r²SCAN+rVV10 gives tetragonal SrInBi in P4/nmm a formation energy of -0.58 eV per atom.
r2SCAN predicts that orthorhombic PdCrW₂O₈ in Cmmm has a formation energy of -1.93 eV per atom.
r²SCAN+rVV10 predicts that triclinic RhSb₁₆Si₁₆Te₄₇ in P1 has a formation energy of -0.12 eV per atom.
r2SCAN gives orthorhombic CoPdGe₂ in Pmc2₁ a formation energy of -0.25 eV per atom.
r2SCAN predicts that monoclinic Cd₂Sn₂SbP₃ in C2 has a formation energy of -0.13 eV per atom.
r²SCAN+U gives BaCo3(P2O7)2 in P21/c a formation energy of -2.40 eV per atom.
r²SCANh gives Bi3Ta12O32(AsO4) in Cm a formation energy of -2.76 eV per atom.
r²SCAN+U predicts that RbAlW2O8 in P-3m1 has a formation energy of -2.49 eV per atom.
r2SCAN predicts that Rb2Zn3S4 in Ibam has a formation energy of -1.16 eV per atom.
r2SCAN gives Hf9W4Co in P63/mmc a formation energy of -0.11 eV per atom.
r2SCAN gives rhombohedral Nd₅Se₄ in R3̄m a formation energy of -1.84 eV per atom.
r²SCAN+rVV10 predicts that rhombohedral CrSnSe₃ in R3̄ has a formation energy of -0.54 eV per atom.
rev-vdW-DF2 gives rhombohedral LiTbS₂ in R3̄m a formation energy of -1.95 eV per atom.
r2SCAN gives monoclinic Na₄AlHfSi₂O₈(PO₄) in Cc a formation energy of -2.84 eV per atom.
r2SCAN predicts that rhombohedral PtAu in R3̄m has a formation energy of 0.03 eV per atom.
r²SCAN+U gives pyrochlore Lu₂Mn₂O₇ a formation energy of -2.89 eV per atom.
r2SCAN predicts that trigonal ordered Mg₀.₈Cd₀.₂Te in P3m1 has a formation energy of -0.96 eV per atom.
r2SCAN predicts that tetragonal GdRu₄Sn₄Sb₂ in I4̄2m has a formation energy of -0.38 eV per atom.
r2SCAN gives tetragonal MgCdGe₂As₄ in I4̄ a formation energy of -0.26 eV per atom.
r²SCAN+D4 gives monoclinic BiSb₂Se₂ in C2/m a formation energy of -0.17 eV per atom.
r2SCAN predicts that orthorhombic MgPtIn in Pnma has a formation energy of -0.66 eV per atom.
r2SCAN predicts that monoclinic La₁₈Mn₈ZnSb₃₆ in C2 has a formation energy of -0.92 eV per atom.
r2SCAN predicts that NiGaAlO4 in Imma has a formation energy of -2.30 eV per atom.
r²SCAN+rVV10 gives orthorhombic BaSnO₂ in Pmmn a formation energy of -2.13 eV per atom.